First-principles data

1. Cd3HgI2P2 (P21): r2SCAN meta-GGA E_f -0.4 eV per atom
2. Fe2Li3O5 (Immm): r2SCAN meta-GGA site magnetic moment (max.) 3.43 Bohr magnetons, magnetisation μ_0M 0.00 T, unsigned degree of spin polarisation at E_F 0.0 %, energy of the lowest non-ferromagnetic order relative to the ferromagnetic state -79 meV per magnetic atom